compound, space group, functional, result
Nb2Fe3Al, P63/mmc, DFT (r2SCAN), Im ε_inter at ħω = 3 eV 18; Im ε_inter at ħω = 5 eV 8.5
Pd3YZn2, P6_3/mmc, DFT (r2SCAN), Im ε_inter at ħω = 3 eV 9.3; Im ε_inter at ħω = 5 eV 7.4
GaLaRh2Si, P4/nmm, DFT (r2SCAN), Im ε_inter at ħω = 3 eV 13; Im ε_inter at ħω = 5 eV 7.4
Ca2InSn, Fm-3m, DFT (r2SCAN), Im ε_inter at ħω = 0.5 eV 36; Im ε_inter at ħω = 0.75 eV 24; Im ε_inter at ħω = 1 eV 18; Im ε_inter at ħω = 1.25 eV 18; Im ε_inter at ħω = 1.5 eV 14; Im ε_inter at ħω = 2 eV 9.4
Ga2RhY2, C2/m, DFT (r2SCAN), Im ε_inter at ħω = 0.5 eV 49; Im ε_inter at ħω = 0.75 eV 44; Im ε_inter at ħω = 1 eV 35; Im ε_inter at ħω = 1.25 eV 30; Im ε_inter at ħω = 1.5 eV 21; Im ε_inter at ħω = 2 eV 16
Hf2TiAl, P4/mmm, DFT (r2SCAN), Im ε_inter at ħω = 0.5 eV 75; Im ε_inter at ħω = 0.75 eV 62; Im ε_inter at ħω = 1 eV 52; Im ε_inter at ħω = 1.25 eV 38; Im ε_inter at ħω = 1.5 eV 30; Im ε_inter at ħω = 2 eV 26
Cu3LaY2, P4/mmm, DFT (r2SCAN), Im ε_inter at ħω = 3 eV 8.1; Im ε_inter at ħω = 5 eV 8.5
Au2Sc3Zn9, Immm, DFT (r2SCAN), Im ε_inter at ħω = 3 eV 10; Im ε_inter at ħω = 5 eV 8.0
AuNi2RhSc4, R-3m, DFT (r2SCAN), Im ε_inter at ħω = 3 eV 8.5; Im ε_inter at ħω = 5 eV 11
Pd4SbZr, Cmmm, DFT (r2SCAN), Im ε_inter at ħω = 0.5 eV 13; Im ε_inter at ħω = 0.75 eV 18; Im ε_inter at ħω = 1 eV 19; Im ε_inter at ħω = 1.25 eV 15; Im ε_inter at ħω = 1.5 eV 19; Im ε_inter at ħω = 2 eV 21
IrZn, C2/m, DFT (r2SCAN), Im ε_inter at ħω = 0.5 eV 34; Im ε_inter at ħω = 0.75 eV 35; Im ε_inter at ħω = 1 eV 27; Im ε_inter at ħω = 1.25 eV 24; Im ε_inter at ħω = 1.5 eV 25; Im ε_inter at ħω = 2 eV 26
Mo2Ta5, C2/m, DFT (r2SCAN), Im ε_inter at ħω = 0.5 eV 106; Im ε_inter at ħω = 0.75 eV 54; Im ε_inter at ħω = 1 eV 31; Im ε_inter at ħω = 1.25 eV 22; Im ε_inter at ħω = 1.5 eV 18; Im ε_inter at ħω = 2 eV 20
AsCa2Ge3Pt4, P-4m2, DFT (r2SCAN), Im ε_inter at ħω = 3 eV 6.3; Im ε_inter at ħω = 5 eV 7.0
AuGaMg2, Fm-3m, DFT (r2SCAN), Im ε_inter at ħω = 0.5 eV 70; Im ε_inter at ħω = 0.75 eV 97; Im ε_inter at ħω = 1 eV 54; Im ε_inter at ħω = 1.25 eV 24; Im ε_inter at ħω = 1.5 eV 14; Im ε_inter at ħω = 2 eV 6.0
B3Ru7, P6_3mc, DFT (r2SCAN), Im ε_inter at ħω = 3 eV 20; Im ε_inter at ħω = 5 eV 11
AuCa3Zn3, C2/m, DFT (r2SCAN), Im ε_inter at ħω = 0.5 eV 89; Im ε_inter at ħω = 0.75 eV 52; Im ε_inter at ħω = 1 eV 30; Im ε_inter at ħω = 1.25 eV 21; Im ε_inter at ħω = 1.5 eV 18; Im ε_inter at ħω = 2 eV 9.0
CuHoSi, P6_3/mmc, DFT (r2SCAN), Im ε_inter at ħω = 0.5 eV 6.6; Im ε_inter at ħω = 0.75 eV 11; Im ε_inter at ħω = 1 eV 67; Im ε_inter at ħω = 1.25 eV 36; Im ε_inter at ħω = 1.5 eV 25; Im ε_inter at ħω = 2 eV 14
GeScSi, Cmcm, DFT (r2SCAN), Im ε_inter at ħω = 0.5 eV 59; Im ε_inter at ħω = 0.75 eV 46; Im ε_inter at ħω = 1 eV 34; Im ε_inter at ħω = 1.25 eV 26; Im ε_inter at ħω = 1.5 eV 26; Im ε_inter at ħω = 2 eV 18
AlGa3NiY, Cmcm, DFT (r2SCAN), Im ε_inter at ħω = 3 eV 18; Im ε_inter at ħω = 5 eV 8.4
BaLiTe2, P4/nmm, r2SCAN+rVV10, Im ε_inter at ħω = 3 eV 1.5; Im ε_inter at ħω = 5 eV 9.4
Sr3Pd3Al8, Immm, DFT (r2SCAN), Im ε_inter at ħω = 3 eV 12; Im ε_inter at ħω = 5 eV 4.7
AsSc8Si3Te4, R-3m, DFT (r2SCAN), Im ε_inter at ħω = 3 eV 11; Im ε_inter at ħω = 5 eV 7.9
Ga2RhY8, C2/m, DFT (r2SCAN), Im ε_inter at ħω = 0.5 eV 56; Im ε_inter at ħω = 0.75 eV 44; Im ε_inter at ħω = 1 eV 37; Im ε_inter at ħω = 1.25 eV 27; Im ε_inter at ħω = 1.5 eV 24; Im ε_inter at ħω = 2 eV 18
Bi2La7N2Sb, I4/mmm, r2SCAN+rVV10, Im ε_inter at ħω = 3 eV 11; Im ε_inter at ħω = 5 eV 10
Au4MgSnZn2, R-3m, DFT (r2SCAN), Im ε_inter at ħω = 0.5 eV 98; Im ε_inter at ħω = 0.75 eV 62; Im ε_inter at ħω = 1 eV 53; Im ε_inter at ħω = 1.25 eV 31; Im ε_inter at ħω = 1.5 eV 22; Im ε_inter at ħω = 2 eV 13
HfN5Zr5, C2/m, DFT (r2SCAN), Im ε_inter at ħω = 3 eV 7.2; Im ε_inter at ħω = 5 eV 4.7
Al4CuY2Zn3, P-4m2, DFT (r2SCAN), Im ε_inter at ħω = 0.5 eV 47; Im ε_inter at ħω = 0.75 eV 25; Im ε_inter at ħω = 1 eV 21; Im ε_inter at ħω = 1.25 eV 21; Im ε_inter at ħω = 1.5 eV 24; Im ε_inter at ħω = 2 eV 21
Nb2V3W, R-3m, DFT (r2SCAN), Im ε_inter at ħω = 0.5 eV 54; Im ε_inter at ħω = 0.75 eV 47; Im ε_inter at ħω = 1 eV 41; Im ε_inter at ħω = 1.25 eV 41; Im ε_inter at ħω = 1.5 eV 41; Im ε_inter at ħω = 2 eV 37
Cu3RhSr2, Fmmm, DFT (r2SCAN), Im ε_inter at ħω = 0.5 eV 38; Im ε_inter at ħω = 0.75 eV 29; Im ε_inter at ħω = 1 eV 17; Im ε_inter at ħω = 1.25 eV 15; Im ε_inter at ħω = 1.5 eV 15; Im ε_inter at ħω = 2 eV 14
AgAl4Zn5, C2/m, DFT (r2SCAN), Im ε_inter at ħω = 3 eV 13; Im ε_inter at ħω = 5 eV 2.0
Al12Ta, Im-3, DFT (r2SCAN), Im ε_inter at ħω = 3 eV 20; Im ε_inter at ħω = 5 eV 5.7
Ba3Ga2Pb2, Immm, DFT (r2SCAN), Im ε_inter at ħω = 0.5 eV 2.6; Im ε_inter at ħω = 0.75 eV 13; Im ε_inter at ħω = 1 eV 16; Im ε_inter at ħω = 1.25 eV 14; Im ε_inter at ħω = 1.5 eV 15; Im ε_inter at ħω = 2 eV 22